First-principles data

orthorhombic Au3HgPt4Zr in Fmm2, No. 42 / r2SCAN meta-GGA / mean distance from Hg to its 12 nearest neighbours 2.903 Å
monoclinic Ga6Hg2CdHf3 in C2/m, No. 12 / r2SCAN meta-GGA / mean distance from Hg to its 12 nearest neighbours 2.948 Å / mean distance from Cd to its 12 nearest neighbours 2.940 Å